r2SCAN meta-GGA predicts that palladinite (PdO) has an incompressibility of 181 GPa. DFT (PBEsol) predicts that CuMgO₂ (space group R3̄m, no. 166) has a cell volume per atom of 9.3 A^3/atom. DFT (PBE) predicts that indium nitride (InN) (-2.25% biaxial strain in the (0001) plane, other dimensions held) has a min. optical phonon freq. at Γ (imag. as negative) of 79.00 1/cm. DFT (PBE) predicts that titanium molybdenum silicide (Ti$_3$MoSi$_4$) (space group Pm, no. 6) has a cell volume per atom of 14.7 A^3/atom. DFT (PBE) gives hafnium molybdenum nitride (HfMoN$_2$) (space group P-6m2, no. 187) a lattice parameter a of 2.958 angstrom, a unit cell dimension c of 5.829 angstrom, a theoretical density of 11.37 g/cc and a mean distance to the closest neighbouring atom of 2.209 angstrom. rSCAN gives GaAlPSb (space group I2$_1$2$_1$2$_1$, no. 24) a calculated E$_g$ of 0.75 eV. DFT (PBEsol) gives gadolinium copper oxide (Gd$_2$CuO$_4$) (space group I4/mmm, no. 139) a magnetization M of 2.00 μB/atom. DFT (PBEsol) predicts that yttrium aluminum nitride (Y$_3$AlN$_4$) (space group P3m1, no. 156) (on the lattice of In3AlN4) has an electron band mass of 0.35 m_e.